Computed values

Q: What does DFT-r2SCAN give for orthorhombic LaCa3Se4 (space group Cmmm) (-1.5% uniaxial strain along [010])?
A: The near-Fermi-level density of states (DOS, window half-width ≈ 0.2 eV) is 0.272 states/eV per atom, the strain energy is 2.563 meV atom⁻¹ and the uniaxial stress σ (positive in tension) is -2.030 GPa.